monoclinic BaCuTe2O6 in C2/c (600 K) was studied in DFT-r2SCAN, where its median vg of heat-carrying phonons along the κ_max direction equals 1.5 km s⁻¹ and its median relaxation time of heat-carrying phonons along the highest-κ direction equals 1.7 ps.
Within r2SCAN+rVV10, BaGd2S4 in Pnma (at 300 K) is found to have a median vg of heat-carrying phonons along the κ_max direction of 1.8 km s⁻¹ and a median relaxation time of heat-carrying phonons along the highest-κ direction of 11 ps.
Within r2SCAN+U, α-cobalt metavanadate (600 K) is found to have a median vg of heat-carrying phonons along the κ_max direction of 3.2 km s⁻¹ and a median relaxation time of heat-carrying phonons along the highest-κ direction of 0.37 ps.
Within r2SCAN+U, β-calcium chromite (300 K) is found to have a median vg of heat-carrying phonons along the κ_max direction of 3.2 km s⁻¹ and a median relaxation time of heat-carrying phonons along the highest-κ direction of 6.5 ps.
hexagonal ordered MoSe0.5S1.5 in P-6m2 (600 K) was studied in r2SCAN+rVV10, where its median vg of heat-carrying phonons along the κ_max direction equals 3.0 km s⁻¹ and its median relaxation time of heat-carrying phonons along the highest-κ direction equals 16 ps.
α-Ga4GeO8 in C2/m (at 600 K) was studied in DFT-r2SCAN, where its median heat-carrier speed in the least thermally conductive direction equals 2.6 km s⁻¹ and its median phonon scattering time for heat-carrying modes in the direction of poorest heat conduction equals 7.9 ps.
rhombohedral hafnium nitride chloride in R-3m (600 K) was studied in r2SCAN+rVV10, where its median heat-carrier speed in the least thermally conductive direction equals 1.5 km s⁻¹ and its median phonon scattering time for heat-carrying modes in the direction of poorest heat conduction equals 75 ps.
Within r2SCAN+rVV10, rhombohedral ZrGa2I6 in R-3 (300 K) is found to have a median heat-carrier speed in the least thermally conductive direction of 0.89 km s⁻¹ and a median phonon scattering time for heat-carrying modes in the direction of poorest heat conduction of 13 ps.
Within r2SCAN+rVV10, rhombohedral MnGeSe3 in R-3 (600 K) is found to have a median heat-carrier speed in the least thermally conductive direction of 1.4 km s⁻¹ and a median phonon scattering time for heat-carrying modes in the direction of poorest heat conduction of 12 ps.
Within r2SCAN+rVV10, monoclinic InTeBr in P2_1/c (300 K) is found to have a median vg of heat-carrying phonons along the κ_max direction of 0.92 km s⁻¹ and a median relaxation time of heat-carrying phonons along the highest-κ direction of 9.2 ps.
Within DFT-r2SCAN, triclinic CuSbO3F in P-1 (300 K) is found to have a median vg of heat-carrying phonons along the κ_max direction of 2.6 km s⁻¹ and a median relaxation time of heat-carrying phonons along the highest-κ direction of 13 ps.
BaBPO5 in P3121 (at 300 K) was studied in DFT-r2SCAN, where its median heat-carrier speed in the least thermally conductive direction equals 2.0 km s⁻¹ and its median phonon scattering time for heat-carrying modes in the direction of poorest heat conduction equals 8.7 ps.
CaFe2O4-type Gd2BaO4 (300 K) was studied in DFT-r2SCAN, where its median heat-carrier speed in the least thermally conductive direction equals 1.9 km s⁻¹ and its median phonon scattering time for heat-carrying modes in the direction of poorest heat conduction equals 20 ps.
orthorhombic Ge3O4 in Pbam (300 K) was studied in DFT-r2SCAN, where its median vg of heat-carrying phonons along the κ_max direction equals 2.8 km s⁻¹ and its median relaxation time of heat-carrying phonons along the highest-κ direction equals 9.5 ps.
Within r2SCAN+U, NiMgSiO4 olivine (600 K) is found to have a median heat-carrier speed in the least thermally conductive direction of 3.1 km s⁻¹ and a median phonon scattering time for heat-carrying modes in the direction of poorest heat conduction of 5.8 ps.
Within DFT-r2SCAN, monoclinic MoCaN3 in C2/m (300 K) is found to have a median vg of heat-carrying phonons along the κ_max direction of 2.7 km s⁻¹ and a median relaxation time of heat-carrying phonons along the highest-κ direction of 5.5 ps.